Calculated properties

| formula | space group | system | method | minimum optical phonon frequency ω_min at the Γ point (imaginary modes negative) [1/cm] |
|---|---|---|---|---|
| As1 Li1 Rh2 | Fm-3m | P = 12 GPa | PET-OMat-S (machine-learned potential) | 200.9 |
| Cl2 Co1 F2 Mn1 | Cmmm | - | MACE-MPA-0 (machine-learned potential) | 81.92 |
| Cd2 S3 Se1 Zn2 | P3m1 | under biaxial strain of +3% in the (0001) plane, other dimensions fixed | Stillinger-Weber (force field) | 47.11 |
| Al2 Co1 Ru1 | P4/mmm | [110]–[001] shear strain: +4.5% | MACE-MPA-0 (machine-learned potential) | 164.8 |
| SrCuOS | Cmcm | - | DFT-PBEsol | 50.37 |
| Al1 As2 Bi2 In3 | Cm | - | PET-OMat-S (machine-learned potential) | 27.76 |
| CuPt-ordered InGaSb2 | - | (0001) plane strained biaxially by +2% | PET-OMat-S (machine-learned potential) | 32.30 |
| Al5 Cu1 | P-3m1 | -1.5% [0001] uniaxial strain | EAM (force field) | 26.47 |
| Mo1 Se4 Te4 W3 | Pmm2 | - | PET-OMat-S+D3(BJ) (machine-learned potential) | 22.02 |
| hexagonal diamond Si | P63/mmc | +1.5% biaxial strain in the (0001) plane | DFT-PBEsol | 94.85 |
| Al2AsSb | P-4m2 | -1% uniaxial strain along [110] | PET-MAD-S 1.6 (machine-learned potential) | 82.35 |
| fluorite-type niobium dihydride | - | - | DFT-PBE | 1082 |
| Bi2S3 | - | sheet | DFT-PBE | 36.41 |
| ZrSe2 | - | sheet, +2.4% uniaxial strain along a shortest lattice vector, other dimensions held | DFT-PBE | 91.53 |
| SnSiO4 | Cmmm | +2.4% biaxial strain in the (001) plane, other dimensions held | PET-OMAD-S (machine-learned potential) | 167.2 |
| Al1 Ga1 O6 Sc2 | Cm | - | DFT (LDA) | 51.19 |